r²SCAN gives orthorhombic CaPdO3 (Cmcm) a V/N of 11 A^3/atom.